Calculations on a free-standing (100) film of 9 cation layers cut from rock salt (Fm-3m) MgO (bare) with one-shot HSE06 on r²SCAN+rVV10 orbitals and geometries (remark: not checked against measurements) yield a γ_surf (mean of both faces) of 0.98 J/m^2 and an energy relative to the bulk rock salt (Fm-3m) phase of 119.0 meV per cation.

With one-shot HSE06 on r²SCAN+rVV10 orbitals and geometries, we obtain for an isolated TiO₂(001) slab of 6 cation layers cleaved from bulk anatase (I41/amd) (bare slab, in-plane cell relaxed, areas from the unrelaxed cell) (remark: not checked against measurements) a γ_surf (mean of both faces) of 0.86 J/m^2.

Calculations on a free-standing (001) film of 6 cation layers cut from non-polar orthorhombic (Pbcn) HfO2 (indexed on a 4.9 × 5.7 × 5.2 Å cell, with 2 H2O taken up on each face per 28 Å² cell) with one-shot HSE06 on r²SCAN+rVV10 orbitals and geometries (remark: the same calculation in r2SCAN+rVV10 missed its lab check) yield a γ_surf (mean of both faces, relative to the crystal and free H2O at 0 K) of -0.14 J/m^2 and an energy of adsorption on the initially bare film, per H₂O (negative when energetically favoured) of -1.565 eV.

With r²SCAN on r²SCAN+rVV10 geometries, we obtain for an m-ZrO₂ (111) slab in vacuum (P21/c, 5 cation layers) (clean surface, 1×2 supercell) (remark: not checked against measurements) a γ_surf (mean of both faces) of 1.34 J/m^2, an E_rel (reference: bulk monoclinic P21/c) of 413.3 meV per cation and a magnitude of the vacuum-level offset between the two faces of 0.00 eV.

Calculations on the (1 1 1) surface of rhodium aluminide (RhAl) [Pm3̄m, cubic] (outer planes as cut: Rh/Al/Rh/Al at depths of 0.0/0.9/1.7/2.6 Å) with rev-vdW-DF2 (remark: not checked against measurements) yield a γ_surf (at mid-range chemical potentials) of 2.64 J/m^2, a γ_surf (Al-poor limit) of 2.16 J/m^2 and a γ_surf (Al-rich limit) of 3.12 J/m^2.

Calculations on a free-standing (100) film of 8 cation layers cut from tetragonal (P42/nmc) Hf0.5Zr0.5O2 (indexed on a 3.6 × 3.6 × 5.2 Å cell, Hf and Zr in alternate planes, with 3 × (O replaced by NH) on each face per 37 Å² cell) with r²SCAN on r²SCAN+rVV10 geometries (remark: not checked against measurements; it may have no barrier to the lower form; only metastable) yield a γ_surf (mean of both faces, relative to the crystal and free NH3 and H2O at 0 K) of 2.83 J/m^2 and an energy with respect to the bulk monoclinic (P21/c) phase and isolated NH₃ and H₂O molecules at 0 K of 932.8 meV per cation.

With RPBE on rescaled PBEsol geometries, we obtain for the (303̄2) surface of elemental ruthenium (Ru) [P6₃/mmc, hexagonal] (vicinal, unreconstructed, terrace plane: (101̄1), terrace termination: short d_12, edge termination: lowest PBEsol energy, min. CN: 8 (Ru)) (remark: not checked against measurements) a γ_surf of 2.75 J/m^2.

Calculations on a free-standing (001)-cut membrane of rutile-structured SnO₂ (P42/mnm) comprising 5 cationic layers (nothing adsorbed on either face) with PBEsol on r²SCAN+rVV10 geometries (remark: not checked against measurements) yield a γ_surf (mean of both faces) of 2.05 J/m^2, an excess energy over the rutile-type (P42/mnm) bulk crystal of 1155.4 meV per cation and a magnitude of the vacuum-level offset between the two faces of 0.00 eV.

With rev-vdW-DF2, we obtain for the (1 1 1) surface of rhodium monosilicide (RhSi) [Pnma, orthorhombic] (outer planes as cut: Rh/Si/Rh/Si at depths of 0.0/0.8/1.0/1.1 Å, axes: 5.6 × 3.1 × 6.4 Å) (remark: not checked against measurements) a γ_surf of 2.03 J/m^2.

With HSE06 on r²SCAN+rVV10 geometries, we obtain for a free-standing θ-Al₂O₃(001) slab (C2/m) with 6 cation layers (planes indexed in a 11.8 × 2.9 × 5.6 Å lattice, strained by -2% along both in-plane axes, bare surfaces) (remark: not checked against measurements) a γ_surf (mean of both faces, relative to the equally strained crystal) of 2.18 J/m^2, an energy relative to the bulk α (corundum, R-3c) phase without strain of 447.4 meV per cation, an energy of the equally strained crystal that it was cut from relative to the bulk α (corundum, R-3c) phase without strain of 74.4 meV per cation and a magnitude of the vacuum-level offset between the two faces of 0.00 eV.

With LDA on r²SCAN+rVV10 geometries, we obtain for a free-standing (110) film of 8 cation layers cut from cubic (fluorite, Fm-3m) CeO2 (with 4 HF taken up on each face per 42 Å² cell) (remark: not checked against measurements) a γ_surf (mean of both faces, relative to the crystal and free HF at 0 K) of -1.15 J/m^2, an energy relative to the bulk cubic (fluorite, Fm-3m) phase and free HF at 0 K of -372.8 meV per cation and an energy of adsorption on the initially bare film, per HF (negative when energetically favoured) of -1.617 eV.

With rev-vdW-DF2, we obtain for the (1 3 0) surface of zirconium disilicide (ZrSi₂) [Cmcm, orthorhombic] (outer planes as cut: Si/Zr/Si/Si at depths of 0.0/0.2/0.3/1.2 Å, axes: 3.7 × 14.8 × 3.7 Å) (remark: not checked against measurements) a γ_surf of 1.74 J/m^2.